First-principles data

## Sr2PtAgAs2 (P-6m2), (11-20) surface, 8.7 Å film
DFT-PBEsol results
work function: 3.76 eV

## Fe2Ni, (10-10) film, about 10 Å thick ({211} on the underlying cubic axes), with Ru for the outermost Fe
DFT (LDA) results
work function: 5.02 eV